Calculations on the (100) SrAu2SnS4 surface (I222) (9.7 Å thick film) with DFT-PBEsol yield a γ_surf of 0.55 J/m².
With DFT-r2SCAN, we obtain for the (10-10) NbMoSi surface (P-62m) (6.0 Å thick film) a γ_surf of 2.84 J/m².